Calculated properties

Crystal & Symmetry & System & Method & S–C nearest-neighbour bond length for charge -2 [angstrom] & Δr(S) from the lattice site, q = -2 [angstrom] & S–C nearest-neighbour bond length for charge -3 [angstrom] & Δr(S) from the lattice site, q = -3 [angstrom] \\
\hline
Si2CN4 & Aea2 & S on N's site, on the 8b site with 1 C neighbours at a mean 1.21 Å & DD-RSH-CAM & 1.80 & 0.38 & 1.80 & 0.38 \\